Simulation summary

CsCl-type CoSi, -2.25% biaxial strain in the (001) plane
functional: HSE
lowest optical phonon at the zone centre (negative if imaginary): 290.1 cm⁻¹

L12 Ni3Sn [Pm-3m], -1.5% biaxial strain in the (001) plane
functional: HSE12
density of states within about 0.2 eV of the Fermi level: 0.278 states/eV per atom
mean Fermi velocity: 3.243 10⁵ m/s
energy relative to the unstrained cell: 4.910 meV/atom
mean in-plane stress, positive in tension: -4.360 GPa